{"compound": "Ge3Si", "space_group": "P3m1", "system": "As substituting for Si (site 3 of 3), 1 in 9", "method": "r2SCAN0", "remark": "doubtful: the step to a band edge, which was taken from another method's bands, may not hold here", "calculated gap between filled and empty levels [eV]": 0.000}
{"compound": "ordered Sn0.1Ge0.9", "space_group": "Cm, No. 8", "system": "V_Ge (q = 0) center (site 5 of 9), 30-atom simulation cell, Sn-rich chemical potentials", "method": "r2SCAN", "remark": "doubtful: it includes the strain energy of another functional's geometry", "formation energy [eV]": 2.8}